Calculated properties

Q: What does DFT-r2SCAN give for Nb3 Ta3 Zn2 (R-3, No. 148) ((2,2) superlattice)?
A: The calculated density is 11.59 g/cm3, the mean nearest-neighbour distance is 2.611 Å, the cell length a is 7.271 Å, the c-axis lattice parameter is 17.88 Å, the average nearest-neighbor distance around Ta (CN = 14) is 2.992 Å and the average nearest-neighbor distance around Nb (CN = 14) is 2.992 Å.